Calculated properties

[r2SCAN] Ga₅As₃Se₃ (Pmm2): calculated widest gap near the Fermi level = 0.909 eV, calculated gap between filled and empty levels = 0.909 eV [measured: Ga2.5As1.5Se1.5 (alloy, sphalerite, F-43m): band gap 1.6 eV (conductivity and Hall vs temperature)]
[HSE06] AcHO2 (P21/m), (100) surface, 17.3 Å film: calculated smallest direct gap = 4.545 eV